DFT results

bare p(2×2) buckled-dimer (100) surface of germanium modified by adding 12.5 chlorine atoms per square nanometer, recoil ejection of GeCl2 from the surface, individual trajectory after a 3.313 eV surface-normal kick toward the vacuum on GeCl₂ as a whole, linked to the slab by 2 Ge–Ge bonds, its Ge located 1.46 Å below the uppermost atom, 1.28 nm² cell at 0 K
functional: r2SCAN molecular dynamics
force on GeCl₂ at 386.46 fs (positive back toward the surface): 0.11 eV/Å
force on GeCl₂ at 493.64 fs (positive back toward the surface): 0.06 eV/Å
force on GeCl₂ at 605.27 fs (positive back toward the surface): 0.04 eV/Å